- Ba4HfO6 [R-3c]: Boltzmann equation in the hybrid HSE06 fractional contribution of the wave-like channel to κph at T = 300 K (BTE, HSE06 force constants) 19.86 %, lattice thermal conductivity anisotropy κ_max/κ_min at 300 K (HSE06) 1.56, lowest principal lattice thermal conductivity κ_lat at T = 300 K with the HSE06 hybrid functional 1.67 W/(m·K), mean relative phonon linewidth at 300 K (HSE06) 3.4 %, HSE06-BTE ⟨κl⟩ at 300 K 1.99 W/(m·K)